B3LYP-D4/C-PCM with 12 explicit outer waters gives [BF4]− in water (tetrahedral, singlet) a B–F bond length (avg.) of 1.410 Å, a nHB donated to outer-shell waters of 0.00 and a number of H-bonds accepted from outer-shell waters of 4.
B3LYP-D4/C-PCM with 12 explicit outer waters predicts that aqueous [BF(OH)2(H2O)] (tetrahedral, singlet) has a B–F bond length (avg.) of 1.418 Å, an average B–OH bond length of 1.439 Å, an average B–Ow bond distance of 1.564 Å, a nHB donated to outer-shell waters of 4 and a number of H-bonds accepted from outer-shell waters of 2.